{"formula": "hexagonal BN", "case": "B–O defect pair (BN–ON), at the measured lattice, charge 0, spin 1/2, about C1 symmetry, nucleus: B with 2 N at 1.45 Å and 1 B at 1.58 Å, 1.58 Å from the atom with the most spin", "xc": "r²SCAN on HSE06 geometries", "¹¹B quadrupolar coupling constant CQ [MHz]": 4.48, "N↑ − N↓ in the atom's Voronoi cell [electrons]": 0.069}
{"formula": "amorphous phase of In-Ga-Zn-O with 10:1:1 cation stoichiometry", "case": "interstitial H (charge 0; as H on metal; nearest metals Zn at 1.8 Å, In at 2.4 Å, Ga at 2.7 Å, In at 3.0 Å and Ga at 3.1 Å)", "xc": "HSE06 hybrid DFT", "remark": "not checked against measurements; a learned potential made the glass", "−U/2 with U = E(q+1) + E(q−1) − 2E(q), positive if this form is never stable, counting only the hydride at -1 [eV]": 2.44}
{"formula": "monoclinic Ga2O3", "case": "Ga-site Re (ReGa), charge +3, spin 1/2, on the Ga site with 6 O at a mean 2.00 Å, about Cs symmetry, nucleus: Ga with 4 O at 1.81 to 1.94 Å, 3.53 Å from the atom with the most spin, mean of 2 alike", "xc": "PBEsol on HSE06 geometries", "nuclear quadrupole coupling constant (NQCC) of gallium-69 [MHz]": 30.4, "N↑ − N↓ in the atom's Voronoi cell [electrons]": 0.002}
{"formula": "the transition state in the aqueous cleavage of the Si-H bond of Si(OH)-H on an edge of a ten-atom cage cut from silicon and capped with H, as on a (100) face (a cluster model of silicon) by HF2⁻ with NH4⁺", "case": "3 further explicit waters, etchant at 1 mol/L, its parts already together, direct path with no adduct; at this point: Si-F forms, Si-H breaks and 2 H transfers", "xc": "ωB97M-V/SMD//B3LYP-D4", "Si-H Wiberg bond order (bond to the leaving group)": 0.36, "intrinsic atomic orbital partial charge on the central silicon atom [e]": 1.01, "leaving H atom charge (IAO) [e]": -0.32, "Si-F WBO (bond being formed)": 0.53}
{"formula": "Ta2N", "sg": "P-31m", "case": "Fe migration by the vacancy mechanism, on Ta's site, paired with a vacancy of Ta", "xc": "PBEsol on r²SCAN geometries", "remark": "the same calculation in r2SCAN missed its lab check", "activation energy of diffusion at a fixed vacancy concentration [eV]": 2.76}
{"formula": "alpha-Al2O3", "sg": "R-3c", "case": "Zn on Al's site next to interstitial H, net spin 2 μB at charge +2 and 1 μB at charge +1", "xc": "DD-r²SCAN + one-dimensional multiphonon theory with HSE06 coupling", "remark": "it has rearranged away from the named sites; one vibration describes it poorly; the carrier changes its orbital on the way; from an extrapolated curve; such values missed their lab check badly, and real capture can be far faster", "direct multiphonon hole capture cross-section at room temperature, charge state +1 [cm²]": 3.7e-18}
{"formula": "perovskite SrZrO3 with 1 La for Sr and 1 K for Sr in 8 formula units", "case": "lowest arrangement found, stress-free, space group Pm, pseudocubic axes a ≤ b ≤ c, single domain at 0 K and fixed strain", "xc": "DFT-LDA", "remark": "not checked against measurements; the cell is polar, so this may be a frozen ferroelectric's response", "b-axis relative permittivity between −1 and +1 MV/cm": 33.9, "polarization change ΔP along b under a field of 1 MV/cm applied in the stiffer sense [μC cm⁻²]": 2.91, "energy-storage density W at E = 1 MV/cm (E ∥ b, stiffer polarity) [J/cm³]": 1.44, "field-induced polarization at 1 MV/cm along b in the softer sense [μC cm⁻²]": 2.92, "Wst (1 MV/cm, E ∥ b, softer sense) [J/cm³]": 1.46}
{"formula": "decomposition of CH3CH2OH* into CH2CH2OH* and H* over Ir(111) with MeCp preadsorbed at 1.9 × 10¹⁴ cm⁻²", "case": "simulation cell of 1.61 nm² in the surface plane", "xc": "RPBE//rev-vdW-DF2", "remark": "the reactant is unbound in this method, so this means little", "reaction barrier measured from the adsorbed reactant [eV]": 1.19}
{"formula": "CaF2", "sg": "Fm-3m", "case": "Re on Ca's site, with the pure elements as reservoirs", "xc": "rev-vdW-DF2 with HSE06 band edges", "remark": "not checked against measurements", "defect formation enthalpy with the Fermi energy at midgap [eV]": 9.91, "energetically most favorable charge state, Fermi level halfway between VBM and CBM [e]": 1}
{"formula": "coherent Si0.5Ge0.5/Si(001) heterostructure with Si0.5Ge0.5 strained to the substrate", "case": "Si atom (bonded to 3 Si at 2.33 to 2.35 Å and 1 Ge at 2.39 Å; 3.2 Å from the defect's centre; 6.3 Å into the Si0.5Ge0.5 from the interface) at interstitial H (charge +1; 8.3 Å into the Si0.5Ge0.5 from the interface) in a stack", "xc": "HSE06 ΔSCF", "remark": "atoms' shifts narrowly missed their lab check; one small model of the interface; the frozen core made Si's shifts 12% too large in test molecules", "Si 2p XPS peak shift towards higher binding energy from the mean peak position inside defect-free Si0.5Ge0.5 [eV]": 0.33}
{"formula": "zinc-blende GaAs", "sg": "F-43m", "case": "Cu on Ga's site next to Ga on As's site, in its lowest form at each charge", "xc": "HSEsol", "remark": "the spin is unsure", "relaxation volume of the defect with charge 0 [Å³]": 1.8, "min. slope of formation energy vs. (001) biaxial tensile strain across orientational variants of the defect, charge 0 [meV/%]": -38, "maximum dE_f/dε over defect orientations for biaxial tensile strain in the (001) plane, charge state 0 [meV/%]": 4, "dE_f/dε for uniaxial stress ∥ [110] (ε > 0 in tension, q = 0, min. over orientations) [meV/%]": -86, "highest slope of formation energy vs. tensile strain among defect orientations, uniaxial stress along [110], charge 0 [meV/%]": 49}
{"formula": "wurtzite ZnO", "sg": "P63mc", "case": "Li on Zn's site next to Na on Zn's site, charge -1, spin 1/2, about C1 symmetry, nucleus: Zn with 4 O at 1.94 to 2.01 Å, 2.01 Å from the atom with the most spin", "xc": "PBEsol on HSE06 geometries", "remark": "the isotropic part lacks core polarization", "⁶⁷Zn isotropic hyperfine interaction A_iso [MHz]": -13.3, "axial hyperfine parameter b(⁶⁷Zn) (where A∥ = a + 2b) [MHz]": 2.52}
{"formula": "amorphous HfO2 with 6.7 OH/nm²", "case": "band of the torsion of OH bonded to Hf (mixed with the antisymmetric Hf-O stretch of OH bonded to two Hf; the lower in wavenumber of 2 such; one mode per cell), lateral cell size 1.2 nm²", "xc": "rev-vdW-DF2", "remark": "not checked against measurements; one small patch, and a learned potential made the glass; less sure, as it couples to atoms that were held", "out-of-plane IR intensity per cell [km/mol]": 38}
{"formula": "α-cristobalite SiO2(101) with 4.9 single silanols per nm²", "case": "reaction La-O-H* + InMe3 → La-O-InMe2* + CH4 (next cycle's ligand exchange; following O-H* + LaCp3 → O-La(C5H5)2* + CpH and then O-La(C5H5)2* + H2O → O-La(C5H5)(OH)* + CpH and then O-La(C5H5)(OH)* + H2O → O-La(OH)2* + CpH; the grafted La is bonded to two O and two OH of the surface), 1.63 nm² cell", "xc": "RPBE//r²SCAN+rVV10", "remark": "r2SCAN+rVV10 missed its lab check on barriers; a higher saddle may lie on the way; the reference surface relaxed to a lower form; the starting fragment isn't quite the equation's", "E(TS) − E(adsorbed reactants) [eV]": 0.64, "TS energy relative to isolated reactants [eV]": 0.56, "reverse barrier from the adsorbed products [eV]": 1.74}
{"formula": "amorphous gallium-zinc oxide (2:1 Ga:Zn)", "case": "O atom (bonded to 3 Ga; 2.89 Å from the defect) at an O vacancy (charge +2; the missing O was bonded to 2 Ga and 1 Zn; nearest metals Zn at 2.4 Å, Ga at 2.5 Å, Ga at 2.8 Å, Ga at 2.9 Å and Zn at 3.3 Å)", "xc": "r2SCAN meta-GGA", "remark": "such values missed their lab check; a learned potential made the glass", "¹⁷O NMR quadrupolar coupling parameter C_Q [MHz]": 4.75, "quadrupolar asymmetry": 0.45}
{"formula": "amorphous phase of In-Ga-Zn-O with 1:1:4 cation stoichiometry", "case": "Zn atom (bonded to 4 O; 3.72 Å from the defect) at an O vacancy (charge 0; the missing O was bonded to 2 In and 2 Zn; nearest metals In at 1.5 Å, Zn at 1.8 Å, Zn at 2.2 Å, Ga at 3.0 Å and In at 3.1 Å)", "xc": "r2SCAN meta-GGA", "remark": "not checked against measurements; a learned potential made the glass; with the core hole its sign may differ", "Zn 1s BE shift (initial state only) vs. mean Zn BE of the defect-free film [eV]": -0.10, "Zn 1s binding energy shift in the initial-state approximation, relative to the same atom without the defect [eV]": -0.04}
{"formula": "tantalum nitride Ta4N5", "sg": "I4/m", "case": "Ta-site Fe (FeTa), chemical-potential range limited by precipitation of the pure elements or by vacancies forming spontaneously, without other compounds as competing phases", "xc": "r2SCAN meta-GGA", "remark": "not checked against measurements", "Fe impurity formation energy in the Ta-rich limit, referenced to bulk Fe [eV]": 2.30, "Fe impurity formation energy in the N-rich limit, referenced to bulk Fe [eV]": 0.34}
{"formula": "amorphous In-Ga oxide (In:Ga = 1:1)", "case": "O atom (bonded to 3 Ga; 3.91 Å from the defect) at an O vacancy holding one H (charge +1; as H on metal; the missing O was bonded to 2 In and 2 Ga; nearest metals Ga at 2.1 Å, In at 2.2 Å, Ga at 2.4 Å, In at 2.9 Å and In at 3.4 Å)", "xc": "r2SCAN meta-GGA", "remark": "not checked against measurements; a learned potential made the glass; the structure isn't a minimum in HSE06; without the cell's charged background, about 0.2 eV higher per unit of positive charge; with the core hole its sign may differ", "O 1s BE shift (initial state only) vs. mean O BE of the defect-free film [eV]": 0.32, "O 1s binding energy shift in the initial-state approximation, relative to the same atom without the defect [eV]": 0.28}
{"formula": "elementary step HI* → H* + I* on the (110) surface of RhAl terminated by both Al and Rh, pre-covered with 4.9 I per nm²", "case": "simulation cell of 1.01 nm² in the surface plane", "xc": "harmonic transition-state theory on optB88-vdW//rev-vdW-DF2", "remark": "the same calculation in rev-vdW-DF2 missed its lab check on clean surfaces' barriers; an adsorbed state may be short-lived; a lower path, on which other bonds change too, may exist", "base-10 logarithm of the forward reaction rate constant in s⁻¹ at 200 °C": 8.7, "base-10 logarithm of the forward reaction rate constant in s⁻¹ at 300 °C": 9.3, "base-10 logarithm of the forward reaction rate constant in s⁻¹ at 400 °C": 9.8}
{"formula": "Mo on the Al site at the Σ3 (112)[1-10] symmetric tilt GB in L1_2 Al3Sc", "case": "0.61 solute atoms/nm²", "xc": "RPBE", "remark": "not checked against measurements", "segregation energy at the most favourable site relative to the corresponding bulk Al3Sc site, negative if bound [eV]": -0.57}
{"formula": "wurtzite GaN", "case": "Mn–O defect pair (MnGa–ON), spin-5/2 center with charge 0, near-Cs symmetry", "xc": "PBEsol on HSE06 geometries", "sum of Ga atomic spin populations [electrons]": 0.15, "sum of Mn atomic spin populations [electrons]": 4.38, "sum of N atomic spin populations [electrons]": 0.38, "sum of O atomic spin populations [electrons]": 0.09}
{"formula": "bare Pt(111)", "case": "C atom (in C2H6Si; bonded to 3 H and Si; one of 2 alike) of the adsorbed product of the step SiMe3* → SiMe2* + Me* (earlier: SiMe3(NMe2) dissociates at its bond to NMe2), coverage 0.94 per nm²", "xc": "PBEsol ΔSCF on r²SCAN+rVV10 geometries", "remark": "not checked against measurements; the program warned about the relaxation's electronic state; the product may have lower forms", "core-level C 1s binding-energy shift (relative to C bonded to 3 H and Si in gaseous SiMe3(NMe2), after adding the adsorbate-free surface's work function) [eV]": -0.42}
{"formula": "SiH3N(CH3)2* → N(CH3)2* + SiH3* on the (100) face of CoSi, Co/Si-terminated, with 3.4 CO nm⁻² preadsorbed", "case": "simulation cell of 1.17 nm² in the surface plane", "xc": "r²SCAN+rVV10//rev-vdW-DF2", "remark": "the same calculation in rev-vdW-DF2 missed its lab check on clean surfaces' barriers; the energy of spin polarization is rev-vdW-DF2's; only an estimate, as no saddle converged; the slab's lower magnetic state isn't used; the clean surface's value is doubtful", "change in apparent activation energy relative to the clean surface, both measured from the gas phase [eV]": -0.02}
{"formula": "acetic acid adsorbed on fluorinated anatase TiO2(001), with 4.7 terminal F per nm²", "case": "coverage 0.78 per nm², intact", "xc": "r²SCAN+rVV10", "remark": "the real surface's reconstruction is left out", "Bader charge on the adsorbate (net, positive for electron loss) [e]": 0.14, "VL shift upon adsorption [eV]": -1.09}
{"formula": "(0001)-oriented β-Si3N4 capped with F and NH at respective areal densities of 6.0 and 6.0 per nm²", "case": "etch step (*N)2SiF2 + HCl(g) → (*N)SiClF2 + *NH (HCl breaking the Si-N back bond; once the site has reacted with 1 HF; the site also has a dative bond to *NH2), periodic slab with a lateral area of 1.50 nm²", "xc": "r²SCAN+rVV10", "ΔE_ZPE, adsorbed reactant to TS [eV]": -0.04, "vibrational zero-point correction to the saddle-point energy relative to the infinitely separated reactants [eV]": 0.01, "ZPE correction to E_ads (before reaction) [eV]": 0.05}
{"formula": "reaction TiCp2* → Ti(cyclo[CCHCHCHCH])(Cp)* + H* on Si/Ti-terminated Ti5Si3(0001)", "xc": "harmonic transition-state theory on rev-vdW-DF2", "remark": "this method missed its lab check on barriers; the program warned about an electronic state; an adsorbate's ring lies on the surface, and has nearly left its metal", "log10(k_rev/s⁻¹) at 300 °C, per site at unit coverages": -4.0}
{"formula": "2H-WSe2", "case": "Re–vacancy defect pair (ReW–VSe), 2H polytype, at the measured lattice, charge +1, atom: W with 5 Se at 2.49 to 2.53 Å and 1 Re at 3.07 Å, 2.5 Å from the defect", "xc": "r²SCAN ΔSCF", "remark": "such values missed their lab check, which had only other elements; less sure, as charge may have moved towards the hole", "W 4f binding energy shift with respect to the pristine bulk [eV]": 0.50, "final-state relaxation contribution to the W 4f BE shift from the perfect-lattice value [eV]": -0.06}
{"formula": "interstitial F at the coincidence interface of Al3Sc(111) with N-terminated WC-type TaN(0001)", "case": "one impurity atom per 0.87 nm², near-coincidence match of 1:4 surface cells, in-plane rotation 0°, misfit accommodated by straining TaN -1.6% and -1.6%", "xc": "RPBE", "remark": "not checked against measurements; an idealized interface, with no sites tried inside the TaN", "lowest segregation energy relative to an interstitial site in bulk Al3Sc (negative = favored) [eV]": -0.89}
{"formula": "amorphous indium-gallium oxide (1:2 In:Ga)", "case": "In atom (bonded to 4 O; to 5 O without the defect; 2.69 Å from the defect) at an O vacancy (charge 0; the missing O was bonded to 2 In and 1 Ga; nearest metals In at 1.6 Å, Ga at 1.8 Å, In at 2.7 Å, Ga at 3.0 Å and Ga at 3.3 Å)", "xc": "r2SCAN meta-GGA", "remark": "such values missed their lab check, which had only other elements; a learned potential made the glass", "¹¹⁵In quadrupolar coupling constant C_Q [MHz]": 283, "quadrupolar asymmetry": 0.76}
{"formula": "protonolysis channel of the gas-phase In(CH3)3 + (CH3)2NNH2 reaction leading to In(CH3N(CH3)NH)(CH3)2 + CH4", "xc": "ωB97M-V//ωB97X-D3(BJ)", "Eckart tunneling coefficient of the highest-lying transition state at 100 °C": 6.7, "Eckart tunneling coefficient of the highest-lying transition state at 200 °C": 2.9, "Eckart tunneling coefficient of the highest-lying transition state at 300 °C": 2, "Eckart tunneling coefficient of the highest-lying transition state at 400 °C": 1.7}
{"formula": "baddeleyite (ZrO2)", "case": "C–Hf defect pair (CO–HfZr), charge -1, spin 1/2, on the O site with 4 Zr at a mean 2.21 Å, about C1 symmetry, nucleus: Zr with 6 O at 2.05 to 2.31 Å and 1 C at 2.27 Å, 2.27 Å from the atom with the most spin", "xc": "HSE06 hybrid DFT", "remark": "this charge is never the stable one", "Nf↑ − Nf↓ in the atom's PAW sphere [electrons]": 0.002}
{"formula": "H interstitial near the interface of fully strained Al0.5Ga0.5N on GaN(0001)", "case": "in the GaN layer, 2.7 Å from its Ga-polar (0001) boundary with Al0.5Ga0.5N (interface 1), +1 state bonded to 1 N, -1 state to 3 Ga", "xc": "TASK", "remark": "one site in one model; one charge is only metastable; the same calculation in HSE06 missed its lab check", "thermodynamic charge transition level ε(+1/0) referenced to the GaN valence band maximum [eV]": 3.39}